crystal	symmetry	case	theory	d_min(Mo–N), q = +2 [Å]	displacement of Mo from the lattice site in charge state +2 [Å]	d_min(Mo–N), q = +1 [Å]	displacement of Mo from the lattice site in charge state +1 [Å]	d_min(Mo–N), q = 0 [Å]	displacement of Mo from the lattice site in charge state 0 [Å]
silicon carbodiimide nitride (Si₂CN₄)	Aea2	Mo dopant on a C site	DD-RSH-CAM	1.68	1.19	1.70	1.03	1.73	1.18